DFT results

formula  case  functional  remark  energy of the uncleaved crystal above the bulk monoclinic phase (space group P21/c) [meV per cation]
slab model of the orthorhombic Pca21 HfO₂ (011) surface (free-standing, 4 cation layers)  bulk polarization along c, 1×2 supercell, transfer of 1 O²⁻ per 74 Å² cell to the positive termination from the negative one, polarity assigned as cleaved  r2SCAN on r2SCAN+rVV10 geometries  not checked against measurements  61.7
unsupported 4-cation-layer Hf₀.₅Zr₀.₅O₂ (100) slab cleaved from the tetragonal P42/nmc phase  indices based on a 3.6 × 3.6 × 5.2 Å unit cell, layered Hf/Zr ordering, bare surfaces  r2SCAN on r2SCAN+rVV10 geometries  not checked against measurements  113.7